Sr4RhTaO8 (Cmmm, No. 65), electron self-trapping
functional: r2SCAN
self-trapping energy EST: 0.29 eV
Ec − Et: 1.17 eV
lattice distortion energy: 0.88 eV
hopping barrier: 0.29 eV